Calculated properties

a-InGaZnO (In:Ga:Zn = 5:1:6), Zn atom (bonded to 4 O at 1.98 to 2.05 Å), pristine structure from quench run 7; r²SCAN with semicore states (remark: such values missed their lab check; a learned potential made the glass; the sign means little, as η is near 1); zinc-67 quadrupolar coupling C_Q: 14.2 MHz
amorphous In-Zn oxide (In:Zn = 1:2), O atom (bonded to 1 In and 3 Zn; 3.14 Å from the defect) at an O vacancy (charge 0; the missing O was bonded to 4 Zn; nearest metals Zn at 1.6 Å, Zn at 1.7 Å, Zn at 1.8 Å, Zn at 2.4 Å and Zn at 3.4 Å); r2SCAN meta-GGA (remark: such values missed their lab check; a learned potential made the glass); ¹⁷O C_Q: -1.54 MHz; asymmetry parameter η of the electric field gradient tensor: 0.76
amorphous SiOₓ with x = 1.75 (modelled as Si40O70), reaction Si-Si + NH3 → Si-NH2 + H-Si of one molecule with one Si-Si bond, at one 2.32 Å bond picked as typical, with the attacked Si bonded to 3 O and 1 Si, and the leaving Si to 2 O and 2 Si at angles of 106°, 106° and 117° to the bond; r²SCAN+rVV10 (remark: the glass is a bond-switching model); calculated gamma-point energy gap of the simulation cell before exposure to the molecule: 5.02 eV; calculated Γ-point electronic gap of the cell in the initial state (molecule in place, not yet reacted): 5.04 eV; calculated zone-centre energy gap of the cell at the product geometry: 5.36 eV
YF3(010) with a single YF3 unit added, reaction Y(acac)* + F* + Hacac(g) → Y(acac)2* + HF(g) at the added Y atom (originally bonded to 6 F), simulation cell with a 1.66 nm² cross-section parallel to the surface; HSE06-D3(BJ)//r²SCAN+rVV10 (remark: not checked against measurements); reaction energy of ligand uptake: 0.06 eV
CH3N(CH3)CH2C(CH3)O on Al-terminated Ni2Al3(10-11); detailed balance with unit sticking on rev-vdW-DF2 (remark: this method missed its lab check on binding energies); desorption rate constant at 200 °C, log10(k/s⁻¹): -12.5; desorption rate constant at 300 °C, log10(k/s⁻¹): -6.8; desorption rate constant at 400 °C, log10(k/s⁻¹): -2.8
hydroxylated hexagonal-phase La2O3 (0001) (OH coverage = 10.0 nm⁻²), reaction O-H* + O-Ti(NMe2)3* → (O)2Ti(NMe2)2* + HNMe2 (later ligand exchange; following O-H* + Ti(NMe2)4 → O-Ti(NMe2)3* + HNMe2; the grafted Ti is bonded to one O and one OH of the surface), cell cross-section 1.20 nm² parallel to the surface; r²SCAN+rVV10; net charge of the reacting O atom from Bader analysis of the transition state: -1.35 e; net charge of the reacting H atom from Bader analysis of the transition state: 0.54 e; net charge of the reacting Ti atom from Bader analysis of the transition state: 2.16 e; net charge of the reacting N atom from Bader analysis of the transition state: -1.17 e
(111) face of bare gold, ordered monolayer of the carboxylic acid C12H25NO2 (R-COOH → RCOO* + ½ H2, R = 11-aminoundecyl), Γ = 4.58 molecules nm⁻², 1/cell; r²SCAN+rVV10 on rev-vdW-DF2 geometries (remark: not checked against measurements; without the herringbone reconstruction); reaction energy per molecule relative to the uncoated surface and gas-phase molecules (negative = favorable): -0.78 eV; WF of the uncoated surface: 5.25 eV
amorphous SiO2 with 4.1 OH per nm², etch step (*O)Si(OH)3 + H2O(g) + H2O(g) → *OH + H2O(g) + Si(OH)4(g) (H2O breaking the last Si-O back bond, with a second H2O as the proton's relay; once the site has reacted with 2 H2O), at the Si that starts bonded to O at 1.62, O at 1.63, O at 1.63 and O at 1.63 Å, whose 1.63 Å bond breaks, 1.45 nm² cell; r²SCAN+rVV10 (remark: one patch of a glass that a learned potential made; one site of one small amorphous model; the surface is metastable, as it has a lower form); post-reaction outward dipole of the simulation cell minus that of the pre-reaction surface (any gas-phase product excluded): -0.08 e Å
amorphous Al2O3 with 7.2 F per nm², F atom (bonded to C; one of 6 alike) of intact adsorbed hexafluoroacetylacetone (enol), coverage 0.90 per nm²; r²SCAN ΔSCF on r²SCAN+rVV10 geometries (remark: not checked against measurements; one small patch, and a learned potential made the glass; the surface is metastable, as it has a lower form); F 1s binding energy shift with respect to F bonded to C in Hhfac vapor, average of 6 like atoms: 0.21 eV; initial-state part of the F 1s shift (relative to F bonded to C in gaseous Hhfac, a mean over 6 such atoms): 0.79 eV; final-state (screening) part of the F 1s shift (relative to F bonded to C in gaseous Hhfac, a mean over 6 such atoms): -0.58 eV
borophosphosilicate glass with three B and two P to 14 Si (modelled as Si28B6P4O75), reaction Si-O + HBr → Si-Br + H-O of one molecule with one Si-O bond, at one 1.6 Å bond picked for a low product, with the attacked Si bonded to 4 O, and the leaving O to 1 B and 1 Si at an angle of 140° to the bond; r²SCAN on r²SCAN+rVV10 geometries (remark: the same calculation in r2SCAN+rVV10 missed its lab check on reaction energies; the glass is a bond-switching model); net reaction energy E_rxn (reference: molecule in vacuum and empty glass matrix, negative values favorable): 0.15 eV
P42/nmc tetragonal ZrO2, Tb on 12.5% of cation sites, compensating O vacancies on 3.12% of O sites, 0 GPa, Zr28Tb4O62 quasirandom supercell, single configuration; r²SCAN+rVV10; effective coordination number of terbium: 7.8; mean bond length at Tb sites: 2.351 Å; effective coordination number of zirconium: 6.7; mean bond length at Zr sites: 2.154 Å; effective coordination number of oxygen: 3.5; mean bond length at O sites: 2.173 Å
SiGe (F-43m) with Zn on 6.25% of the Si sites (1.5×10²¹ cm⁻³), ordered alloy, periodic array of neutral dopants, at the undoped r2SCAN lattice, no spin-orbit coupling; r2SCAN meta-GGA (remark: not checked against measurements); Ω_cell × rms hole–dopant matrix element Mkk′ for k and k′ 0.80 Å⁻¹ apart at 0.36 eV from the band edge: 170 eV Å³